DFT results

hexagonal Al$_{2}$TeSe [P$\bar{6}$m2, hexagonal] was studied in r2SCAN+D3(BJ), where its hole mass (harmonic mean over directions) equals 0.426 m_e.